CH2C adsorbed on Ir(111) by rev-vdW-DF2 => closest C(ads)–Ir(surf) contact 1.99 Å, d_C–C of the adsorbed species 1.42 Å, C–H bond distance in the adsorbate 1.09 Å